Within PBEsol on HSE06 geometries, an O vacancy (charge +2; 3.1 Å into the amorphous Al2O3 from the interface; nearest its centre are O at 1.2 Å, Al at 1.7 Å and Al at 1.9 Å) in a stack of all-amorphous ZrO₂-on-Al₂O₃ stack (remark: atoms' shifts narrowly missed their lab check; one small model of the interface; includes a wider rearrangement of the stack; atoms move off their sites; the defect has rebonded away from its first site) is found to have an initial-state shift in the 2p binding energy of one aluminum atom caused by the defect centered 2.6 Å away of 0.99 eV, a defect-induced ΔE_B(O 1s) (initial state, one atom 2.7 Å from the defect center, 3rd highest of 3 distinct values there) of 0.27 eV, a defect-induced initial-state O 1s binding-energy shift for one atom 2.7 Å from the defect center (2nd highest value among 3 site types at that distance) of 0.58 eV, an initial-state O 1s core-electron binding energy shift (ΔCEBE) induced by the defect on one atom lying 2.7 Å from its centre, the highest in value of 3 classes at that radius of 0.95 eV, an initial-state shift in the 1s binding energy of one oxygen atom caused by the defect centered 2.9 Å away of 0.17 eV and an initial-state shift in the 2p binding energy of one aluminum atom caused by the defect centered 2.9 Å away of 0.85 eV.